Computed values

Q: What does vdW-DF-cx give for SrMgSi (P4/nmm)?
A: The ρ is 3.05 g/cc, the E_hull (compound itself excluded from the hull) is -56 meV per atom and the Fermi-level density of states is 0.06 per eV per atom.

Q: What does r2SCAN+U+rVV10 give for Cu4V6WTcO24 (P21/c)?
A: The ρ is 5.43 g/cc and the E_hull (compound itself excluded from the hull) is 56 meV per atom.

Q: What does r2SCAN meta-GGA give for KScHf3CN4 (R3m)?
A: The ρ is 8.68 g/cc and the E_coh is 6.65 eV atom⁻¹.

Task: estimate the r2SCAN meta-GGA result for Li5GaGe2O8 (P2_1).
Answer: ρ 3.63 g/cc, E_hull (compound itself excluded from the hull) 20 meV per atom and E_coh 4.71 eV atom⁻¹

Q: What does r2SCAN+rVV10 give for KAg2VO4 (I-42m)?
A: The ρ is 5.17 g/cc and the E_coh is 4.59 eV atom⁻¹.

Q: What does r2SCAN+rVV10 give for Cs2InGaF6 (Fm-3m)?
A: The ρ is 5.07 g/cc, the E_hull (compound itself excluded from the hull) is 34 meV per atom and the E_coh is 4.10 eV atom⁻¹.

Q: What does r2SCAN meta-GGA give for Ruddlesden-Popper Sr3Hf2O7 (Cmc2_1)?
A: The ρ is 6.95 g/cc, the E_hull (compound itself excluded from the hull) is 6 meV per atom and the E_coh is 6.70 eV atom⁻¹.

Q: What does r2SCAN+rVV10 give for CsLa7As4Te2Se (I-4m2)?
A: The ρ is 5.80 g/cc, the E_hull (compound itself excluded from the hull) is 66 meV per atom, the E_coh is 5.12 eV atom⁻¹ and the Fermi-level density of states is 0.48 per eV per atom.

Task: estimate the r2SCAN meta-GGA result for CoNiAl2 (Fm-3m).
Answer: ρ 6.09 g/cc, E_hull (compound itself excluded from the hull) -5 meV per atom, E_coh 4.75 eV atom⁻¹ and Fermi-level density of states 0.21 per eV per atom

Task: estimate the r2SCAN meta-GGA result for tau-boride Ni21B6Sb2.
Answer: ρ 8.86 g/cc, E_hull (compound itself excluded from the hull) -7 meV per atom, E_coh 5.07 eV atom⁻¹ and Fermi-level density of states 0.61 per eV per atom

Q: What does r2SCAN meta-GGA give for CsTa3WSi8N16 (P-6m2)?
A: The ρ is 5.67 g/cc, the E_hull (compound itself excluded from the hull) is 24 meV per atom and the E_coh is 6.24 eV atom⁻¹.

Q: What does r2SCAN meta-GGA give for LiHg2GaSe4 (Pna2_1)?
A: The ρ is 6.29 g/cc, the E_hull (compound itself excluded from the hull) is 6 meV per atom and the E_coh is 2.58 eV atom⁻¹.